Computed values

Formula; System; Functional; Remark; Result
gallium substituting for aluminum near the interface of amorphous Al2O3 on amorphous In3GaZn2O8; 5.1 Å into the amorphous Al2O3 from interface 1, at a site bonded to 5 O; DFT-HSE06; one site in one model; "net spin moment (charge state 0) 0.00 μB; length of the Ga atom's shortest bond, to O (charge state 0) 1.790 Å; intrinsic atomic orbital (IAO) charge of the Ga atom (charge state 0) 1.17 e"
Al2O3(1-102) (α phase, hydroxylated, terminal OH: 4.1 nm⁻², bridging OH: 4.1 nm⁻²); "Cl atom (bonded to Al of the surface; accepting 2 H bonds from O) of reacted SiMe3Cl (split into C3H9Si (on O) and Cl (on Al)), coverage 0.82 per nm²"; r²SCAN ΔSCF on r²SCAN+rVV10 geometries; "its lab check passed, but had no case like this; other products may be lower"; core-level Cl 2p3/2 binding energy (from the vacuum level of the adsorbate-free surface, calibrated to one measured line) 203.63 eV